Calculated properties

## the gas-phase dissociative ionization e⁻ + W(CO)5(SMe2) → W(CO)4(SMe2)⁺ + CO + 2 e⁻
B2GP-PLYP-D3(BJ)//ωB97X-D3(BJ) results
remark: not checked against measurements
0 K thermochemical threshold energy: 9.26 eV

## aqueous cleavage of the Si-N bond of Si(OSi(OH)3)(OH)2-NHSiH3 (a cluster model of nitride with silica on it) by HF, 3 further explicit waters, etchant at 1 mol/L, associative path
r²SCAN-D4/SMD//B3LYP-D4 results
remark: this method missed its lab check
reactant-complex free energy at 25 °C, referenced to the free reactants: 9.1 kJ mol⁻¹

## splitting of surface-bound NH3 into surface-bound NH2 and H on the Al/Ni-terminated (110) face of NiAl already carrying 6.4 NH adsorbates per square nanometer, 0.94 nm² cell
RPBE//rev-vdW-DF2 results
reverse barrier referenced to the products adsorbed separately: 1.05 eV
ETS − E(gas-phase reactant): 0.92 eV
change in transition-state energy from the clean surface, with both energies relative to the gas: 0.14 eV

## reaction HfCp2N* → HfCpN* + (Cp)* on Hf/N-terminated HfN(100)
harmonic transition-state theory on rev-vdW-DF2 results
remark: this method missed its lab check on barriers
log10 of the reverse rate constant in s⁻¹ at 300 °C, per site at unit coverages: 9.3

## In-Ga-Zn oxide (amorphous, 2:1:3 metal atomic ratio), In atom (with a share of the trapped electrons; neighbours O at 2.05, 2.15, 2.39 and 2.60 Å; nearest metal Zn at 2.55 Å; 3.89 Å from the defect) at an O vacancy holding one H (charge -1; as H on metal; the missing O was bonded to 3 In and 1 Zn; nearest metals In at 2.0 Å, Zn at 2.4 Å, In at 2.4 Å, In at 2.5 Å and Zn at 2.9 Å)
LAK on r²SCAN geometries results
remark: such values missed their lab check, which had only other elements; a learned potential made the glass; metals trap two of the electrons, and in HSE06 such forms are almost never as stable as charge +1; includes a lasting rearrangement of the glass; the sign means little, as η is near 1
¹¹⁵In quadrupolar coupling constant C_Q: -439 MHz
ηQ: 0.92

## LiF(100), ligand transfer F* + SiHCl3 → Cl* + SiHFCl2, which hands Cl to a top Li atom (originally bonded to 5 F), 1.18 nm² cell
ωB97M-V//r²SCAN+rVV10 results
remark: not checked against measurements
binding energy of the reactant on the surface before reaction (negative if bound): -0.38 eV
ΔE (separated reactants → separated products): -0.24 eV
reaction energy from the separated reactants to the adsorbed products, before desorption: -0.66 eV
reaction energy of the product desorption step: 0.42 eV

## Si, F_i-Ge_Si complex, net spin 1 μB at charge 0 and 0 μB at charge -1, in a metastable form at charge -1
HSE06 + one-dimensional multiphonon theory results
remark: one charge is never the lowest (negative U); it has rearranged away from the named sites; the pair isn't bound at some charges; one charge would lose its carrier to a band; such values missed their lab check badly, and real capture can be far faster
electron-capture cross section of the 0 charge state at room temperature, direct multiphonon process: 1e-15 cm²
electron-capture cross section of the 0 charge state at 150 K, direct multiphonon process: 1.9e-16 cm²
electron-capture cross section of the 0 charge state at 450 K, direct multiphonon process: 1.5e-15 cm²
direct multiphonon electron capture coefficient at room temperature for the defect in charge state 0: 2.1e-08 cm³/s
activation energy of the electron capture cross-section near 300 K, charge state 0: 0.04 eV

## gaseous Rh(dmae)2, name: bis(2-dimethylaminoethoxo)rhodium
G0W0@ωB97X-D3(BJ)//ωB97X-D3(BJ) results
remark: not checked against measurements
binding energy of occupied level 19 counted down from the HOMO, degenerate levels counted once: 13.5 eV
binding energy of occupied level 20 counted down from the HOMO, degenerate levels counted once: 14.1 eV
binding energy of occupied level 21 counted down from the HOMO, degenerate levels counted once: 14.3 eV
binding energy of occupied level 22 counted down from the HOMO, degenerate levels counted once: 14.4 eV
binding energy of occupied level 23 counted down from the HOMO, degenerate levels counted once: 14.9 eV
binding energy of occupied level 24 counted down from the HOMO, degenerate levels counted once: 15.8 eV

## polar orthorhombic HfO2 (Pca21, #29), La_Hf-C_O complex, charge 0, spin 1/2, on the O site with 4 Hf at a mean 2.18 Å, about C1 symmetry, nucleus: Hf with 6 O at 1.99 to 2.30 Å and 1 C at 2.17 Å, 2.17 Å from the atom with the most spin
DD-PBE0 on HSE06 geometries results
remark: the electron may be partly the host's own
net unpaired spin inside the atomic Voronoi polyhedron: 0.023 electrons

## wurtzite Al0.75Sc0.25N with Si on 2.08% of the cation sites and C on 2.08% of the anion sites, stress-free, one quasi-random Al35Sc12SiCN47 cell, uniform polarization reversal through the layered hexagonal structure
HSE06 on r²SCAN+rVV10 geometries results
calculated band gap (at the transition state): 3.1 eV

## the reaction CH3OH* → CH3* + OH* on Mo(110) precovered with 1.1 PhMe per nm², 1.75 nm² cell
harmonic transition-state theory on RPBE//rev-vdW-DF2 results
log10 k_fwd (s⁻¹) at 200 °C: 4.2
log10 k_fwd (s⁻¹) at 300 °C: 5.9
log10 k_fwd (s⁻¹) at 400 °C: 7.0
log10 of the reverse rate constant in s⁻¹ at 300 °C, per site at unit coverages: -8.0

## magnesium and hafnium co-doped zinc blende AlN, 12.5 at.% Mg and 12.5 at.% Hf on the cation sublattice, stress-free, one quasi-random Al36Mg6Hf6N48 cell
r²SCAN+rVV10 results
remark: not checked against measurements
energy difference from the wurtzite phase, E − E_wurtzite: 114.2 meV per formula unit

## Ruddlesden-Popper Sr4Ti3O10 with 2 Pb for Sr in 2 formula units, lowest arrangement found, stress-free, space group P1, the ideal Ruddlesden-Popper cell's axes a ≤ b
PBEsol results
remark: not checked against measurements; functionals disagree on whether it's polar; the cell is polar, so this may be a frozen ferroelectric's response; includes local shifts around the defects
ionic dipole moment per unit volume from formal charges: 1.4 μC/cm²

## reaction NiCp(NO)* → Ni(cyclo[CCHCHCHCH])(NO)* + H* on Ni/Si-terminated NiSi(111) precovered with 5.2 CH3 per nm², 1.16 nm² cell
harmonic transition-state theory on optB88-vdW//rev-vdW-DF2 results
remark: the same calculation in rev-vdW-DF2 missed its lab check on clean surfaces' barriers; the layer rearranges into a higher form than its reference, and a lower one may exist; an adsorbed state may be short-lived; the barrier may be too high, as the path starts above the reactants' lowest state; may be too fast, as any rise to the separated fragments isn't counted
log10 k_fwd (s⁻¹) at 200 °C: -5.8
log10 k_fwd (s⁻¹) at 300 °C: -2.6
log10 k_fwd (s⁻¹) at 400 °C: -0.3

## the reaction CH3OH* → CH3O* + H* on Rh(211) precovered with 2.8 CH2CHCH2 per nm², 1.07 nm² cell
RPBE//rev-vdW-DF2 results
remark: any barrier to entering the layer is left out
ETS − E(gas-phase reactant): 1.09 eV

## (101)-oriented alpha-cristobalite SiO2 with 4.9 Q3 Si-OH surface sites per nm², band of the bend of OH bonded to Si (the lower in wavenumber of 2 such; one mode per cell) at the reacting site after the step O-HfI3* + H2S → O-HfI2(SH)* + HI (earlier: HfI4 binds at O-H and loses I as HI), 1.6 nm² cell
rev-vdW-DF2 results
remark: such values missed their lab check in r2SCAN+rVV10; the product may have lower forms
harmonic frequency ω: 851 cm^-1